At the r2SCAN+rVV10 level, H-adsorbed Si(111) (θ = 3.9 H/nm², clean starting surface: 2×2 with adatoms and rest atoms) (1.53 nm² slab cell) shows a broken back-bond count per simulation cell of 0.0. According to r2SCAN+rVV10, Si₃N₄(0001) (β phase, starting termination 6.0 F/nm² and 6.0 NH/nm², then N → 3 F at 2.0 sites/nm²) (1.50 nm² slab cell) (remark: a rebuilt layer, which a real surface needn't reach) has a broken back-bond count per simulation cell of 3. According to r2SCAN+rVV10, a rearranged form of bare monoclinic HfO2(001), after replacing 0.9 O per nm² by S (1.05 nm² slab cell) has a broken back-bond count per simulation cell of 0.0.